First-principles data

DFT (PBEsol) predicts that CsRbP2F8 [C2, No. 5] has an elastic Debye temperature of 143.8 K. vdW-DF-C09 gives beta-gallium(II) sulfide (uniaxial [0001] strain of +2.25%, laterally clamped) an energy relative to the unstrained cell of 1.129 meV/atom and a uniaxial stress, positive in tension of 0.689 GPa. PET-OMat-S (machine-learned potential) predicts that Ca3S2Te [P-3m1, No. 164] ((0001) biaxial strain, ε = -1.5%) (remark: without LO-TO splitting) has a highest zone-center phonon of 293 cm⁻¹. DFT-LDA gives KBaI3 [Cmcm, No. 63] a hole mass (harmonic mean over directions) of 1.163 m_e.